DFT results

## BaSr4Pd2 (space group Ima2)
r2SCAN meta-GGA results
formation enthalpy: -0.34 eV/atom